First-principles data

Within r²SCAN, Ca₂RuIrGe₂ (Ibam, no. 72) is found to have a states at the Fermi level of 0.54 per eV per atom.
Within r²SCAN, TiVNi (P4/nmm, no. 129) is found to have a states at the Fermi level of 0.83 per eV per atom.
Within r²SCAN, Y10CoAl3 (P63/mmc) is found to have a states at the Fermi level of 0.77 per eV per atom.
Within r²SCAN, Ca₅La (Amm2, no. 38) is found to have a states at the Fermi level of 0.77 per eV per atom.
Within r²SCAN, Sr₅Ag₃ (I4/mcm, no. 140) is found to have a states at the Fermi level of 0.59 per eV per atom.
La₂ZnGa₃Al₄ (P4̄m2, no. 115) was studied in r²SCAN, where its states at the Fermi level equals 0.39 per eV per atom.
Within r²SCAN, Ba₅InSi₂ (I4/mcm, no. 140) is found to have a states at the Fermi level of 0.48 per eV per atom.
CaZn₆ (Pnma, no. 62) was studied in r²SCAN, where its states at the Fermi level equals 0.22 per eV per atom.
Within r²SCAN, LaPd₂ZnAl (P4/nmm, no. 129) is found to have a states at the Fermi level of 0.57 per eV per atom.
Within r²SCAN, Cu₇Zn₂Al₂ (Imm2, no. 44) is found to have a states at the Fermi level of 0.26 per eV per atom.
Within r²SCAN, TiV₂B₂ (P4/mbm, no. 127) is found to have a states at the Fermi level of 0.65 per eV per atom.
Sc2Cu5Al5 (Pmmm) was studied in r²SCAN, where its states at the Fermi level equals 0.31 per eV per atom.
Gd₈Sn₃O₈ (C2/m, no. 12) was studied in r²SCAN, where its states at the Fermi level equals 0.055 per eV per atom.
Y₂Hf₃Zn₂ (R3m, no. 160) was studied in r²SCAN, where its states at the Fermi level equals 0.53 per eV per atom.
SrCa7Mn6Ti2O22 (P1) was studied in r2SCAN+U, where its states at the Fermi level equals 0.044 per eV per atom.
Sr2Ti2O5 (Cmmm) was studied in r2SCAN+U, where its states at the Fermi level equals 0.013 per eV per atom.
Within r²SCAN, Ba₆Pd₃Au (P2₁/m, no. 11) is found to have a states at the Fermi level of 0.64 per eV per atom.
Within r2SCAN+rVV10, YSb₂ (C2/m, no. 12) is found to have a states at the Fermi level of 0.27 per eV per atom.
Within r2SCAN+rVV10, TiTaSe (P4/nmm, no. 129) is found to have a states at the Fermi level of 0.55 per eV per atom.
Ta₂Nb₃Mo₃ (Immm, no. 71) was studied in r²SCAN, where its states at the Fermi level equals 0.74 per eV per atom.
Within r2SCAN+rVV10, Sr₂GaSnSe₅ (Cmc2₁, no. 36) is found to have a states at the Fermi level of 0.39 per eV per atom.
Within r²SCAN, Zr₂Pd₂Ag₂InAl (P4̄m2, no. 115) is found to have a states at the Fermi level of 0.37 per eV per atom.
Within r2SCAN+rVV10, Ag₂Sn₂Te₃ (P2₁/c, no. 14) is found to have a states at the Fermi level of 0.050 per eV per atom.
La₃CSb (P6₃/mmc, no. 194) was studied in r2SCAN+rVV10, where its states at the Fermi level equals 0.72 per eV per atom.
MgIn₅Ga (P4/mmm, no. 123) was studied in r²SCAN, where its states at the Fermi level equals 0.41 per eV per atom.
Within r²SCAN, NbMnPd₁₄ (P4/mmm, no. 123) is found to have a states at the Fermi level of 0.85 per eV per atom.
RuIrS4 (P21/c) was studied in r²SCAN, where its states at the Fermi level equals 0.41 per eV per atom.
La₂Ru₂Cu (Immm, no. 71) was studied in r²SCAN, where its states at the Fermi level equals 0.55 per eV per atom.
TaNb₂In (P4/mmm, no. 123) was studied in r²SCAN, where its states at the Fermi level equals 0.52 per eV per atom.
Within r²SCAN, Ba₂PdAl₄Si₃ (P4̄m2, no. 115) is found to have a states at the Fermi level of 0.27 per eV per atom.
La2Ni15Cu2 (R-3m) was studied in r²SCAN, where its states at the Fermi level equals 1.00 per eV per atom.
Within r²SCAN, Y₃Fe₂Ga₉ (Immm, no. 71) is found to have a states at the Fermi level of 0.31 per eV per atom.